First-principles data

Calculations on C migration toward the Sc-terminated (010) face of ScSi from below (axes c < a < b, 1.7 C atoms/nm², from its most stable site 2.15 to 4.3 Å deep to that up to 2.15 Å deep) with rev-vdW-DF2 + harmonic transition-state theory (remark: not checked against measurements; run without spin, though it may be magnetic) yield a log₁₀[k(200 °C)/s⁻¹] of -4.1, a log₁₀[k(300 °C)/s⁻¹] of -1.1 and a log₁₀[k(400 °C)/s⁻¹] of 1.0.